Simulation summary

With DFT-r2SCAN, we obtain for Ti2Zr2C3 in #12 a shortest Ti–C bond length of 2.12 Å and a shortest Zr–C bond length of 2.29 Å.
Calculations on valence-band holes in Sr6CaZrB6O18 in #148 with HSE06+SOC (remark: The holes are so heavy that they may hop rather than move in bands, which the calculation assumes) yield a maximum PF/τ at 300 K of 7.8 ×10¹⁰ W/(m K² s), a maximum PF/τ at 600 K of 8.0 ×10¹⁰ W/(m K² s) and a maximum PF/τ at 900 K of 7.9 ×10¹⁰ W/(m K² s).
Calculations on valence-band holes in SnAg2SrSe2S2 in #5 with r²SCAN+SOC (remark: The undoped crystal's own electrons and holes change the coefficient by 10 μV/K or more up to 10¹⁸ per cm³ at 600 K and up to 10¹⁹ at 900 K, and the second set's often at heavier doping and lower temperature too. Those values hang on the gap, and on giving electrons and holes the same relaxation time. r2SCAN usually makes a gap too narrow. HSE06 gives these bands a gap of 0.83 eV) yield a S at carrier concentration 1e+18 cm⁻³ and T = 600 K of 287 μV/K, a S at carrier concentration 1e+19 cm⁻³ and T = 600 K of 282 μV/K and a S at carrier concentration 1e+20 cm⁻³ and T = 600 K of 116 μV/K.
With DFT-r2SCAN, we obtain for Cu2SiSe3 in #9 a Frohlich constant for electrons of 0.112, an Eb (electron polaron) of 3.8 meV, a polaron effective mass m*p (electron) of 0.13 m_0, a valence-band Fröhlich constant of 0.239, a stabilisation energy of the hole polaron of 8.0 meV and a mean longitudinal optical phonon energy of 34 meV.
Calculations on Ba5Ta4O15 in P-3m1 with DFT-r2SCAN yield a max. phonon frequency of 867 1/cm, a highest LO phonon frequency at Γ of 867 1/cm, a DOS-weighted average phonon frequency ωav of 310 1/cm, a Debye temperature from the mean phonon frequency of 594 K, a largest gap in the phonon spectrum of 33 1/cm and a ZPE of 57.6 meV per atom.
With DFT-r2SCAN, we obtain for SnCaB2S6 in #148 (temperature: 600 K) a lattice thermal conductivity (kL) of 1.3 W/m·K, a lattice thermal conductivity κl in the absence of isotopic disorder of 1.3 W/m·K, a polycrystalline lattice thermal conductivity (100 nm grain size) of 1.1 W/m·K, a phonon thermal diffusivity of 0.70 mm²/s, an isochoric heat capacity Cv of 1.83 MJ/(m³ K) and a heat-capacity-weighted anharmonic linewidth-to-frequency ratio in percent of 5.9.
Calculations on CdHg2Te2Se in #36 with HSE06+SOC yield an undoped thermopower S at 300 K with relaxation time inversely proportional to the DOS of -381 μV/K, an undoped thermopower S at 600 K with relaxation time inversely proportional to the DOS of -174 μV/K and an undoped thermopower S at 900 K with relaxation time inversely proportional to the DOS of -117 μV/K.
With r²SCAN+rVV10, we obtain for AlGaBiSe4 in #126 (temperature: 600 K) a cubic anharmonic force as a percentage of the harmonic force at classical thermal displacements of 24, a 4ph percentage of the scattering rate of heat-carrying modes of 12 and a percentage contribution of tunneling to thermal conductivity of 9.